DFT results

| Compound | Symmetry | Method | Enthalpy of formation [eV/atom] |
|---|---|---|---|
| tetragonal Mn2Na2OSe2 | I4/mmm, #139 | r2SCAN+rVV10 | -1.39 |
| orthorhombic AlZnTa | Imma, #74 | r2SCAN meta-GGA | -0.33 |